intermetallic Ta<sub>2</sub>Nb<sub>5</sub>V (No. 139); r2SCAN; formation energy: 0.0 eV atom⁻¹
RbTeF<sub>5</sub> (No. 62); r2SCAN; energy separation ΔE to the next valence band: 0.00 eV
barium palladium antimonide (Ba<sub>3</sub>Pd<sub>4</sub>Sb<sub>4</sub>) (No. 47); r²SCAN+rVV10; plasma frequency ω<sub>p</sub>: 3.09 eV; Fermi velocity v<sub>F</sub> (rms): 5.65 ×10⁵ m/s; bulk resistivity × electron mean free path: 30.6 ×10⁻¹⁶ Ω m²; lowest free-carrier plasma energy: 2.84 eV; maximum plasma energy ħω_p: 3.36 eV; ρλ product along the best axis: 26.5 ×10⁻¹⁶ Ω m²
Ca<sub>8</sub>As<sub>5</sub>Se (No. 82); r²SCAN+rVV10; G-modulus: 29.2 GPa; modulus of elasticity: 73.5 GPa; ν: 0.26; crystal density: 3.67 g/cm3; hydrostatic bulk modulus: 50.3 GPa; universal elastic anisotropy index: 0.33
intermetallic Au<sub>3</sub>In<sub>2</sub>Ga (No. 15); r2SCAN; interband part of Im ε(ω) at a photon energy of 3 eV: 5.7; interband part of Im ε(ω) at a photon energy of 5 eV: 3.5
calcium iridium antimonide (Ca<sub>2</sub>Ir<sub>2</sub>Sb) (No. 15); r2SCAN; lightness (L*): 71; redness (a*): 1; CIELAB yellow-blue coordinate b*: -2; colour coordinate C* (CIELAB): 2
CsAgZrSe<sub>2</sub>S (No. 11); r²SCAN+rVV10; m*<sub>h</sub>,b: 0.37 m_0; m<sub>h</sub>* along [101]: 1.2 m_0; m<sub>h</sub>* at 5° from [10−1]: 13 m_0
intermetallic CaYAgAu (No. 216); r2SCAN; average Bader volume per Ca atom: 13.6 Å³; average Bader volume per Y atom: 16.9 Å³; average Bader volume per Ag atom: 29.2 Å³; average Bader volume per Au atom: 33.9 Å³
intermetallic SrPdBi<sub>2</sub> (No. 129); r²SCAN+rVV10; formation energy: -0.6 eV atom⁻¹
Rb₂CeCl₄F₂ (C2/m, monoclinic); r²SCAN+rVV10; volume: 26 A^3/atom
rubidium sodium chromium bromide (Rb<sub>2</sub>NaCrBr<sub>6</sub>) (No. 225); r²SCAN+U+rVV10; volume: 30 A^3/atom
calcium aluminum sulfide (CaAl<sub>4</sub>S<sub>7</sub>) (No. 31); r2SCAN; m<sub>h</sub>* (∥ c): 1.2 m_0; a-axis hole mass m<sub>h</sub>,a: 19 m_0